First-principles data

We ran r²SCAN on a two-dimensional structure of MgSn2O3 (uniaxially strained by +1% along a shortest lattice vector) and found that its ionization potential (IP) is 5.14 eV.
When a two-dimensional structure of GaSbSeTe2 is calculated with HSE06@PBE (remark: doubtful), the ionization potential (IP) is 4.88 eV.
When a two-dimensional structure of BiAsSe2Te (+2% in-plane biaxial strain) is calculated with TPSS (remark: doubtful), the ionization potential (IP) is 5.99 eV.
When a two-dimensional structure of LiAlBr4 (in the LiAlCl4 lattice) is calculated with HSE, the ionization potential (IP) is 7.18 eV.
When a two-dimensional structure of WMoSe4 is calculated with PBE+SOC, the ionization potential (IP) is 5.03 eV.
When a sheet of BeSiCSe is calculated with PBE+D3(BJ) (remark: doubtful), the ionization potential (IP) is 4.71 eV.
When a two-dimensional structure of W3S4Se2 is calculated with WC (remark: doubtful), the ionization potential (IP) is 5.29 eV.
When a two-dimensional structure of SnGe3Se4 (+0.8% in-plane biaxial strain) is calculated with PBE+SOC (remark: doubtful), the ionization potential (IP) is 4.53 eV.
When a two-dimensional structure of Sb2S3 is calculated with GGA-PBE, the ionization potential (IP) is 5.92 eV.
We ran r²SCAN on a sheet of Ga2SeS and found that its ionization potential (IP) is 6.26 eV.
We ran HSE on a two-dimensional structure of GeSe and found that its ionization potential (IP) is 4.44 eV.
We ran DFT-LDA on a sheet of MoSSe and found that its ionization potential (IP) is 5.65 eV.
When a sheet of In2SeS is calculated with GGA-PBE (remark: doubtful), the ionization potential (IP) is 6.39 eV.
We ran GGA-PBE on a sheet of BiSb3Se4Te2 and found that its ionization potential (IP) is 5.51 eV.
When a two-dimensional structure of SnSe2 (+1.5% in-plane biaxial strain) is calculated with GGA-PBE, the ionization potential (IP) is 6.37 eV.
We ran r²SCAN on a two-dimensional structure of Y2Sb4Te9 (in the Bi2Sb4Te9 lattice) and found that its ionization potential (IP) is 5.40 eV.
We ran GGA-PBE on a sheet of NbReS4 (+1.6% biaxial strain in its plane) and found that its ionization potential (IP) is 5.62 eV.
We ran r²SCAN on a two-dimensional structure of VOCl and found that its ionization potential (IP) is 5.65 eV.
We ran HSE06@PBE on a two-dimensional structure of GaS (uniaxially strained by -1.6% along a shortest lattice vector) and found that its ionization potential (IP) is 6.80 eV.
When a sheet of PtSe2 is calculated with GGA-PBEsol, the ionization potential (IP) is 5.73 eV.
When a two-dimensional structure of MoTe2 (uniaxial strain ε_yy = +0.8%, y in-plane and ⊥ shortest lattice vector) is calculated with HSE06@PBE, the ionization potential (IP) is 4.98 eV.
When a two-dimensional structure of BiSbTe3 (+1.5% in-plane biaxial strain) is calculated with GGA-PBEsol, the ionization potential (IP) is 5.23 eV.
We ran GGA-PBEsol on a two-dimensional structure of WS2 and found that its ionization potential (IP) is 5.70 eV.
When a sheet of InS is calculated with GGA-PBE, the ionization potential (IP) is 6.34 eV.